DFT results

At the r2SCAN level, an O vacancy with added NH near the interface of amorphous SiO2 on amorphous InGaZnO4 (model 2) (3.2 Å into the amorphous InGaZnO4 from interface 1) (remark: one site in one model; a metastable level in HSE06; the glass itself may hold the carrier; the passivant doesn't stay bonded at the defect; the defect moves or rebonds away from this site; includes a wider rearrangement of the stack; the same calculation in HSE06 missed its lab check) shows a transition level above valence band of amorphous InGaZnO4 (+2/+1) of 0.06 eV.